Calculated properties

compound  case  theory  remark  result
otherwise clean AlN(11-20)  reaction NH3(g) + C2H5* → NH2* + C2H6(g) (exchange with a surface group; the molecule's H atom bonds to the surface group's C atom, and the rest of the molecule stays on the surface) at a surface Al atom, a neighbouring N bears H, 1.07 nm² cell  rev-vdW-DF2//r2SCAN+rVV10  not checked against measurements  reaction barrier with respect to the adsorbed initial state 1.32 eV; transition-state energy relative to the separated reactants -0.33 eV
amorphous phase of In-Ga-Zn-O with 5:1:6 cation stoichiometry  O atom (bonded to 2 In and 2 Zn; 2.93 Å from the defect) at an O vacancy (charge 0; the missing O was bonded to 4 Zn; nearest metals Zn at 1.5 Å, Zn at 1.6 Å, Zn at 1.7 Å, Zn at 2.9 Å and Zn at 3.2 Å)  r²SCAN  such values missed their lab check; a learned potential made the glass  nuclear quadrupole coupling constant C_Q of ¹⁷O -1.74 MHz; EFG tensor asymmetry 0.76
a-In-Zn-O (cation ratio In:Zn = 5:1)  mean spectrum of 8 random O atoms, quenched, defect-free, sample ID 7, 1 eV broadening applied, energy calibrant: measured ZnO peak  LAK with a full core hole on r2SCAN geometries  such values missed their lab check; a learned potential made the glass  O K-edge XANES onset energy at σ = 0.25 Mb 531.50 eV; O K-edge XAS intensity-weighted average energy (IWAE, 528–548 eV) 538.37 eV; O K-edge XANES peak energy (peak 1 of 2) 533.3 eV; O K-edge NEXAFS peak energy (2nd peak out of 2) 537.1 eV
gas-phase protolysis Hf(N(CH$_3$)$_2$)4 + CH$_3$OH → Hf(N(CH$_3$)$_2$)3(CH$_3$O) + HN(CH$_3$)$_2$  -  PW6B95-D3(BJ)//ωB97X-D3(BJ)  the same calculation in ωB97M-V missed its lab check on activation energies  activation enthalpy at 298 K relative to the separated reactants on the singlet surface -36.8 kJ/mol
corundum (Al$_2$O$_3$)  substitutional Bi on the Al site, direction-averaged, q = +2, n$_{def}$ = 1e20 cm⁻³, carrier-phonon scattering not included  PBEsol (partly with r2SCAN force constants) + T-matrix and Boltzmann transport  the same calculation in r2SCAN missed its lab check on dopants that give free carriers; the defect's scattering is probably a little low; may not be converged in the phonon mesh  phonon thermal conductivity at 300 K with mean free paths limited to 20 nm by boundary scattering 10.0 W m-1 K-1; phonon thermal conductivity at 300 K with mean free paths limited to 100 nm by boundary scattering 14.6 W m-1 K-1; phonon thermal conductivity at 300 K with mean free paths limited to 1000 nm by boundary scattering 19.6 W m-1 K-1
the gas-phase ligand exchange BBr3 + Al(C2H5)3 → BBr2CH2CH3 + Al(C2H5)2Br  -  CCSD(T)//ωB97X-D3(BJ)  not checked against measurements  298 K reaction enthalpy -138.4 kJ/mol
a-Al$_2$O$_3$ on bixbyite-type In$_2$O$_3$(001)  In atom (bonded to 5 O at 2.06 to 2.22 Å and 1 Cl at 2.45 Å; bonded to the added Cl; 4.0 Å into the bixbyite In2O3 from the interface) at an O vacancy with added Cl (charge +1; 2.5 Å into the bixbyite In2O3 from the interface) in a stack  HSE06 ΔSCF  atoms' shifts narrowly missed their lab check; one small model of the interface; includes a wider rearrangement of the stack  change in the same atom's In 3d binding energy on introducing the defect 0.51 eV
OH-terminated α-cristobalite SiO$_2$(101) with 4.9 single Si-OH groups per nm²  gain peak (mostly the bend of OH bonded to Si) in the infrared difference spectrum (after less before, reacting groups only, field normal to the surface, 20 cm-1 line width) of the step O-Ru(EtCp)* + N2H4 → O-Ru(NHNH2)* + EtCpH (earlier: Ru(EtCp)(dmpd) binds at O-H and loses dmpd as Hdmpd; dmpd = 2,4-dimethylpentadienyl), A$_{cell}$ = 1.6 nm²  r2SCAN+rVV10  such values missed their lab check in r2SCAN+rVV10; the product may have lower forms  wave number (harmonic) 1257 cm⁻¹
Si(100)-(2×1), with one H on each dimer atom  band of the bend of CH bonded to two C (mixed with the C-C stretch of CH bonded to two C; the 3rd highest in wavenumber of 7 such; 2 modes per cell) at the reacting site after the step Si-H* + CoCp2 → Si-C5H5* + CoH(C5H5), 1.2 nm² cell  r2SCAN+rVV10  the product may have lower forms  lower end of the band's harmonic frequency range 1101 cm⁻¹; harmonic frequency ω of the band's highest-frequency mode 1130 cm⁻¹
the reaction CH3CH2I* → C2H5* + I* on Ir(111) precovered with 1.9 (EtCp) per nm²  1.61 nm² cell  r2SCAN+rVV10//rev-vdW-DF2  the same calculation in rev-vdW-DF2 missed its lab check on clean surfaces' barriers; further bonds break past the saddle  activation barrier relative to the adsorbed reactant 0.32 eV; reverse barrier referenced to the products adsorbed separately 1.77 eV
single H trapped at an O vacancy in amorphous In–Ge–O with an In:Ge cation ratio of 5:1  site mean  HSE06 (relaxed in HSE06)  a learned potential made the glass; not checked against measurements; in r2SCAN it would probably ionise first at some sites  E$_a$,min of a single metal-to-metal H hop, q = +1 1.39 eV; E$_a$,min of the single hop from H on metal to hydroxyl, q = +1 1.07 eV
bare Pd(111)  ordered monolayer of the thiol C12H26S (R-SH → RS* + ½ H2, R = dodecyl), 5.09 molecules per nm², 1 per cell  BEEF-vdW on rev-vdW-DF2 geometries  this kind of calculation missed its lab check; r2SCAN+rVV10's magnetism here may be an artefact; such changes were mostly too negative  ΔΦ -1.75 eV